Simulation summary

Calculations on orthorhombic Tl3Mn2Br3Cl4 (Immm) with r²SCAN+U+rVV10 shifted to the HSE06 gap yield an E_onset (direct absorption, α = 1/μm) of 4.57 eV, a computed absorption onset relative to the band gap of 0.35 eV, an E_onset (direct absorption, α = 10/μm) of 4.92 eV, a direct-transition absorption coefficient α(589 nm) of 0.00 per μm and an ideal solar conversion efficiency of a 0.5 micron thick PV cell without phonon-assisted absorption of 0.0 %.
With r²SCAN shifted to the HSE06 gap, we obtain for azurite (Cu3(CO3)2(OH)2) an E_onset (direct absorption, α = 1/μm) of 3.99 eV, a computed absorption onset relative to the band gap of 0.14 eV, an E_onset (direct absorption, α = 10/μm) of 4.09 eV, a direct-transition absorption coefficient α(589 nm) of 0.00 per μm and an ideal solar conversion efficiency of a 0.5 micron thick PV cell without phonon-assisted absorption of 0.0 %.
Calculations on rhombohedral potassium borohydride (R-3m) with r²SCAN shifted to the HSE06 gap yield an E_onset (direct absorption, α = 1/μm) of 7.70 eV, a computed absorption onset relative to the band gap of 0.31 eV, an E_onset (direct absorption, α = 10/μm) of 7.79 eV, a direct-transition absorption coefficient α(589 nm) of 0.00 per μm and an ideal solar conversion efficiency of a 0.5 micron thick PV cell without phonon-assisted absorption of 0.0 %.
Calculations on monoclinic C4H4O4Br2 (C2/c) with r²SCAN+rVV10 shifted to the HSE06 gap yield an E_onset (direct absorption, α = 1/μm) of 5.30 eV, a computed absorption onset relative to the band gap of 0.22 eV, an E_onset (direct absorption, α = 10/μm) of 5.68 eV, a direct-transition absorption coefficient α(589 nm) of 0.00 per μm and an ideal solar conversion efficiency of a 0.5 micron thick PV cell without phonon-assisted absorption of 0.0 %.